Relaxed structures from a DFT study of interstitial O at the coincidence interface of C54 TiSi2(001) with Ru(0001)

They can include metastable forms and reference structures, such as a clean host or a free molecule. Learned potentials proposed many of the starting structures, and made any amorphous part.

A slab (ORu48Si56Ti28), relaxed in r2SCAN with the first 24 atoms held:
133
Lattice="9.5153 0 0 4.7153 8.2648 0 0 0 34.15" pbc="T T F"
Ru 4.803 2.753 12.722
Ru 9.56 2.753 12.722
Ru 7.16 6.886 12.722
Ru 11.917 6.886 12.722
Ru 0.071 0.02 12.765
Ru 4.828 0.02 12.765
Ru 2.451 1.391 12.802
Ru 7.209 1.391 12.802
Ru 2.429 4.152 12.765
Ru 7.186 4.152 12.765
Ru 4.808 5.523 12.802
Ru 9.566 5.523 12.802
Si 1.7 2.829 14.694
Si 6.458 2.829 14.694
Si 4.114 4.127 14.698
Si 8.872 4.127 14.698
Si 4.057 6.962 14.694
Si 8.815 6.962 14.694
Si 6.471 8.259 14.698
Si 11.229 8.259 14.698
Ti 4.128 1.396 14.869
Ti 8.885 1.396 14.869
Ti 6.485 5.529 14.869
Ti 11.243 5.529 14.869
Ru 1.663 0.004 6.504
Ru 6.421 0.003 6.504
Ru 4.032 1.383 6.505
Ru 8.79 1.382 6.505
Ru 1.649 2.764 6.503
Ru 6.407 2.764 6.503
Ru 4.021 4.136 6.504
Ru 8.779 4.136 6.504
Ru 6.39 5.515 6.505
Ru 11.147 5.515 6.505
Ru 4.007 6.897 6.503
Ru 8.765 6.896 6.503
Ru 0.073 0.011 8.525
Ru 4.831 0.011 8.525
Ru 2.445 1.387 8.524
Ru 7.203 1.387 8.524
Ru 4.816 2.761 8.522
Ru 9.574 2.761 8.522
Ru 2.431 4.143 8.525
Ru 7.188 4.144 8.525
Ru 4.803 5.519 8.524
Ru 9.561 5.519 8.524
Ru 7.174 6.893 8.522
Ru 11.932 6.894 8.522
Ru 1.664 0.004 10.619
Ru 6.421 0.004 10.619
Ru 4.026 1.385 10.639
Ru 8.784 1.385 10.638
Ru 1.639 2.765 10.619
Ru 6.397 2.765 10.619
Ru 4.021 4.136 10.619
Ru 8.779 4.136 10.619
Ru 6.384 5.517 10.639
Ru 11.142 5.517 10.639
Ru 3.996 6.897 10.62
Ru 8.754 6.897 10.619
Si 0.667 0.799 16.945
Si 5.424 0.797 16.948
Ti 5.359 3.55 16.917
Ti 10.117 3.552 16.915
Si 3.023 4.933 16.948
Si 7.782 4.93 16.943
Ti 7.718 7.683 16.913
Ti 12.475 7.684 16.917
Si 2.937 2.165 16.958
Si 7.694 2.163 16.957
Si 5.294 6.298 16.957
Si 10.051 6.299 16.959
Si 3.049 0.808 19.074
Si 7.808 0.814 19.083
Si 5.34 2.152 19.075
Si 10.09 2.155 19.07
Ti 2.991 3.547 19.085
Ti 7.75 3.548 19.079
Si 5.4 4.941 19.08
Si 10.162 4.943 19.08
Si 7.697 6.283 19.067
Si 12.448 6.286 19.078
Ti 5.348 7.679 19.083
Ti 10.109 7.678 19.09
Si 4.162 0.083 21.213
Si 8.919 0.076 21.214
Ti 1.812 1.483 21.195
Ti 6.57 1.473 21.221
Si 4.216 2.869 21.206
Si 8.976 2.883 21.208
Si 6.526 4.223 21.206
Si 11.28 4.227 21.216
Ti 4.169 5.619 21.215
Ti 8.923 5.61 21.212
Si 6.577 6.999 21.199
Si 11.33 7.003 21.231
Si 1.769 0.061 23.302
Ti 4.189 1.477 23.334
Ti 8.939 1.483 23.325
Si 1.846 2.875 23.331
Si 6.587 2.889 23.324
Si 4.15 4.205 23.325
Ti 6.542 5.617 23.344
Si 8.952 7.014 23.339
Si 6.561 0.065 23.376
Si 8.88 4.222 23.352
Ti 11.305 5.606 23.366
Si 4.207 7.022 23.39
Si 0.748 0.986 25.38
Si 7.781 2.213 25.437
Si 5.407 0.821 25.469
Si 2.985 2.119 25.5
Ti 5.372 3.544 25.469
Ti 10.15 3.569 25.471
Si 3.068 4.89 25.47
Si 10.046 6.268 25.508
Ti 7.705 7.713 25.461
Si 7.757 5.018 25.552
Si 5.359 6.153 25.576
Ti 12.483 7.633 25.582
Si 5.386 7.852 27.275
Si 7.58 1.044 27.544
Si 5.25 2.095 27.604
Ti 2.917 3.416 27.648
Ti 7.692 3.549 27.637
Si 12.098 5.927 27.602
Ti 10.199 7.697 27.604
Si 10.022 2.314 27.699
Si 9.856 4.995 27.706
Si 3.192 0.745 27.762
Si 5.162 4.567 27.791
Ti 7.522 6.393 27.854
O 6.538 4.887 28.719

A slab (Ru48Si56Ti28), relaxed in r2SCAN with the first 24 atoms held:
132
Lattice="9.5153 0 0 4.7153 8.2648 0 0 0 34.15" pbc="T T F"
Ru 4.803 2.753 12.722
Ru 9.56 2.753 12.722
Ru 7.16 6.886 12.722
Ru 11.917 6.886 12.722
Ru 0.071 0.02 12.765
Ru 4.828 0.02 12.765
Ru 2.451 1.391 12.802
Ru 7.209 1.391 12.802
Ru 2.429 4.152 12.765
Ru 7.186 4.152 12.765
Ru 4.808 5.523 12.802
Ru 9.566 5.523 12.802
Si 1.7 2.829 14.694
Si 6.458 2.829 14.694
Si 4.114 4.127 14.698
Si 8.872 4.127 14.698
Si 4.057 6.962 14.694
Si 8.815 6.962 14.694
Si 6.471 8.259 14.698
Si 11.229 8.259 14.698
Ti 4.128 1.396 14.869
Ti 8.885 1.396 14.869
Ti 6.485 5.529 14.869
Ti 11.243 5.529 14.869
Ru 1.663 0.004 6.504
Ru 6.421 0.003 6.504
Ru 4.032 1.383 6.505
Ru 8.79 1.382 6.505
Ru 1.649 2.764 6.503
Ru 6.407 2.765 6.503
Ru 4.021 4.136 6.504
Ru 8.778 4.136 6.504
Ru 6.39 5.515 6.505
Ru 11.147 5.515 6.505
Ru 4.007 6.897 6.503
Ru 8.765 6.896 6.503
Ru 0.073 0.011 8.525
Ru 4.831 0.011 8.525
Ru 2.445 1.387 8.524
Ru 7.203 1.387 8.524
Ru 4.816 2.761 8.522
Ru 9.574 2.761 8.523
Ru 2.431 4.144 8.525
Ru 7.188 4.144 8.525
Ru 4.803 5.519 8.524
Ru 9.561 5.519 8.524
Ru 7.174 6.894 8.522
Ru 11.932 6.894 8.522
Ru 1.664 0.004 10.619
Ru 6.421 0.004 10.619
Ru 4.027 1.385 10.639
Ru 8.784 1.385 10.638
Ru 1.639 2.765 10.619
Ru 6.396 2.765 10.619
Ru 4.021 4.136 10.619
Ru 8.779 4.136 10.619
Ru 6.384 5.517 10.639
Ru 11.142 5.517 10.639
Ru 3.996 6.897 10.62
Ru 8.754 6.897 10.62
Si 0.667 0.8 16.943
Si 5.424 0.797 16.948
Ti 5.36 3.551 16.917
Ti 10.117 3.553 16.916
Si 3.024 4.932 16.949
Si 7.782 4.93 16.943
Ti 7.718 7.683 16.914
Ti 12.474 7.683 16.917
Si 2.938 2.166 16.959
Si 7.694 2.164 16.956
Si 5.294 6.296 16.958
Si 10.051 6.298 16.958
Si 3.048 0.807 19.075
Si 7.806 0.814 19.082
Si 5.34 2.15 19.075
Si 10.089 2.155 19.07
Ti 2.992 3.546 19.089
Ti 7.749 3.549 19.078
Si 5.401 4.942 19.081
Si 10.164 4.944 19.081
Si 7.699 6.282 19.067
Si 12.451 6.287 19.081
Ti 5.349 7.681 19.079
Ti 10.111 7.677 19.088
Si 4.167 0.088 21.206
Si 8.919 0.081 21.202
Ti 1.812 1.488 21.198
Ti 6.569 1.477 21.224
Si 4.221 2.869 21.21
Si 8.976 2.885 21.204
Si 6.522 4.214 21.208
Si 11.279 4.223 21.22
Ti 4.169 5.615 21.22
Ti 8.921 5.605 21.215
Si 6.573 6.997 21.191
Si 11.329 7.002 21.23
Si 1.775 0.056 23.293
Ti 4.176 1.473 23.337
Ti 8.93 1.486 23.308
Si 6.58 2.895 23.343
Si 4.153 4.188 23.343
Ti 6.549 5.614 23.33
Si 8.937 7.011 23.324
Si 6.546 0.074 23.372
Si 1.85 2.886 23.354
Si 8.899 4.214 23.37
Ti 11.327 5.604 23.364
Si 4.216 7.03 23.377
Si 0.733 0.975 25.345
Si 7.777 2.178 25.445
Si 10.08 6.329 25.432
Si 5.402 0.853 25.477
Si 2.992 2.117 25.521
Ti 5.386 3.58 25.529
Ti 10.153 3.591 25.537
Si 3.111 4.935 25.505
Si 7.748 4.983 25.548
Si 5.325 6.191 25.537
Ti 7.714 7.706 25.454
Ti 12.47 7.636 25.552
Si 5.143 7.873 27.267
Si 7.602 0.924 27.537
Si 10.063 2.114 27.637
Ti 2.937 3.433 27.642
Ti 7.718 3.439 27.631
Si 9.537 5.206 27.599
Si 11.871 5.894 27.595
Ti 10.063 7.711 27.574
Si 3.069 0.753 27.732
Si 5.277 2.102 27.663
Ti 7.133 6.287 27.731
Si 5.292 4.42 28.128
